DFT results

Formula & Theory & Remark & Result \\
\hline
amorphous N52Si48 at 2.627 g/cm³ & r2SCAN+rVV10 & a learned potential made the glass & Young's modulus (Y) 195.091 GPa; average distance between bonded atoms 1.817 Å; E$_{form}$ -0.866 eV atom⁻¹; hydrostatic pressure -6.415 GPa \\
amorphous C$_{80}$Si$_{20}$ (3.101 g/cm3) & r2SCAN+rVV10 & a learned potential made the glass & Young's modulus (Y) 427.376 GPa; average coordination number 3.757; average distance between bonded atoms 1.680 Å; E$_{form}$ 0.595 eV atom⁻¹; hydrostatic pressure 11.483 GPa \\
amorphous B$_{78}$H$_{12}$Si$_{10}$ (2.146 g/cm3) & r2SCAN+rVV10 & a learned potential made the glass & Young's modulus (Y) 211.722 GPa; average coordination number 5.722; average distance between bonded atoms 1.829 Å; E$_{form}$ 0.191 eV atom⁻¹; hydrostatic pressure -0.579 GPa \\
amorphous Si52C48 at 2.343 g/cm³ & r2SCAN+rVV10 & a learned potential made the glass & Young's modulus (Y) 183.120 GPa; average distance between bonded atoms 1.939 Å; E$_{form}$ 0.332 eV atom⁻¹; hydrostatic pressure -7.931 GPa \\
amorphous Si$_{42}$N$_{31}$H$_{27}$ (2.491 g/cm3) & r2SCAN+rVV10 & a learned potential made the glass & Young's modulus (Y) 137.676 GPa; average distance between bonded atoms 1.869 Å; E$_{form}$ -0.515 eV atom⁻¹; hydrostatic pressure 3.922 GPa \\
amorphous Si61H34C5 at 2.059 g/cm³ & r2SCAN+rVV10 & a learned potential made the glass & Young's modulus (Y) 81.038 GPa; average coordination number 3.982; average distance between bonded atoms 2.329 Å; E$_{form}$ 0.140 eV atom⁻¹; hydrostatic pressure 2.874 GPa \\
amorphous C$_{63}$Si$_{18}$N$_{14}$H$_5$ (2.781 g/cm3) & r2SCAN+rVV10 & a learned potential made the glass & Young's modulus (Y) 293.045 GPa; average coordination number 3.388; average distance between bonded atoms 1.611 Å; E$_{form}$ 0.173 eV atom⁻¹; hydrostatic pressure 6.594 GPa \\
amorphous B$_{68}$N$_{32}$ (at.%, 3.021 g/cm3) & r2SCAN+rVV10 & a learned potential made the glass & Young's modulus (Y) 559.355 GPa; average coordination number 4.495; average distance between bonded atoms 1.643 Å; E$_{form}$ -0.433 eV atom⁻¹; hydrostatic pressure 10.431 GPa \\
amorphous Si$_{79}$C$_{21}$ (2.390 g/cm3) & r2SCAN+rVV10 & a learned potential made the glass & Young's modulus (Y) 140.763 GPa; average distance between bonded atoms 2.195 Å; E$_{form}$ 0.259 eV atom⁻¹; hydrostatic pressure -4.103 GPa \\
amorphous B$_{75}$Si$_{25}$ (2.494 g/cm3) & r2SCAN+rVV10 & a learned potential made the glass & Young's modulus (Y) 258.118 GPa; average coordination number 5.493; average distance between bonded atoms 1.906 Å; E$_{form}$ 0.254 eV atom⁻¹; hydrostatic pressure -0.774 GPa \\
amorphous B$_{49}$C$_{30}$H$_{21}$ (2.395 g/cm3) & r2SCAN+rVV10 & a learned potential made the glass & Young's modulus (Y) 313.561 GPa; average coordination number 4.746; average distance between bonded atoms 1.665 Å; E$_{form}$ 0.287 eV atom⁻¹; hydrostatic pressure 13.947 GPa \\
amorphous Si$_{53}$H$_{47}$ (1.778 g/cm3) & r2SCAN+rVV10 & a learned potential made the glass & Young's modulus (Y) 48.873 GPa; average coordination number 3.994; average distance between bonded atoms 2.339 Å; E$_{form}$ 0.160 eV atom⁻¹; hydrostatic pressure 1.468 GPa \\